Simulation summary

Within r²SCAN+rVV10, Ag6TaVSe8 in #115 is found to have a V_zz(Ta) of -0.45 ×10²¹ V/m², a Ta quadrupolar asymmetry parameter η_Q of 0.00, a magnitude of the Ta quadrupole coupling constant of 34.3 MHz, a frequency of the uppermost Ta NQR line of 7.35 MHz, a V_zz(V) of 0.115 ×10²¹ V/m² and a V quadrupolar asymmetry parameter η_Q of 0.00.

Zr4GaGe3 in #6 was studied in r²SCAN, where its stiffness coefficient c11 equals 259 GPa, its stiffness coefficient c12 equals 67.0 GPa, its stiffness coefficient c13 equals 78.9 GPa, its stiffness coefficient c22 equals 216 GPa, its stiffness coefficient c23 equals 102 GPa and its stiffness coefficient c33 equals 204 GPa.

AgSeO4 in C2/c was studied in r²SCAN, where its closest Se–O contact distance equals 1.66 angstrom and its closest Ag–O contact distance equals 2.14 angstrom.

Mn2CoSi in #139 was studied in r²SCAN, where its absorptive part ε_2 of the interband dielectric function averaged from 800 to 2500 nm equals 21.

Within r²SCAN shifted to the HSE06 gap, Cs2ZrO3 in #63 is found to have a refractive index extrapolated to infinite wavelength of 1.82, an ε_∞ of 3.33, an optical constant n at 589 nm of 1.85, a long-wavelength birefringence of 0.055, a Δn(589 nm) of 0.057 and an Abbe number (ν_d) of 41.

Within r²SCAN, Ti3NbGa2C2 in P3m1 is found to have an interband ε_2 at 3 eV of 15 and an interband ε_2 at 5 eV of 13.

Sc4Mg3Zr in #123 was studied in r²SCAN (remark: metallic, and in good metals electrons carry most of the heat), where its Wiedemann–Franz electronic thermal conductivity at 300 K equals 14 W/m·K, its ratio of bulk modulus to shear modulus equals 1.78, its speed of longitudinal sound waves equals 5.65 km s⁻¹, its transverse elastic wave velocity v_t equals 3.20 km s⁻¹, its average speed of sound equals 3.56 km s⁻¹, its characteristic Debye temperature Θ equals 370 K and its amorphous limit of the lattice thermal conductivity equals 0.82 W/m·K.

Within r²SCAN, In12Ga6Ge in #148 is found to have a ΔE_f of 0.10 eV atom⁻¹.

Within r²SCAN+rVV10 shifted to the HSE06 gap, LaGaSe2 in #26 is found to have a computed offset of the absorption onset above the band gap of 0.66 eV, a photon energy hν at the 10 per micron onset of direct absorption of 2.16 eV, an α_direct at λ = 589 nm of 8.5 per μm and an ideal solar cell efficiency η (thickness L = 0.5 μm, direct absorption) of 14.8 %.

Within r²SCAN, Y2ScAl in #44 is found to have a B_0 of 55 GPa.

Within r²SCAN+rVV10 shifted to the HSE06 gap, RbNdSeS in #160 is found to have an ordinary-ray index of refraction at a wavelength of 589 nm of 2.40 and a refractive index n in the crystallographic c direction at λ = 589 nm of 2.25.

Cs2LiPuF6 in #225 was studied in r²SCAN, where its total magnetic moment per atom equals 0.50 μ_B/atom.

SbSeBr in Pnma was studied in r²SCAN, where its r2SCAN gap without SOC equals 1.55 eV. When it is measured, the band gap is 1.92 eV (single crystal, photoconductivity spectrum).

Ba4InO in I41/a was studied in r²SCAN, where its average volume of barium atoms by Bader partitioning equals 41.6 Å3, its average volume of indium atoms by Bader partitioning equals 80.2 Å3 and its average volume of oxygen atoms by Bader partitioning equals 20.6 Å3.

Ag2Nb4O11 in #9 was studied in r²SCAN, where its B_0 equals 146 GPa.

Sr2IrPt3Si4 in #115 was studied in r²SCAN, where its width of the energy range where the principal components of Re ε differ in sign equals 0.28 eV and its absorptive part ε_2 of the interband dielectric function averaged from 800 to 2500 nm equals 39.